Calculated properties

Task: estimate the r2SCAN meta-GGA result for SrAg2RhF8 (space group P2/m).
Answer: formation enthalpy -2.19 eV per atom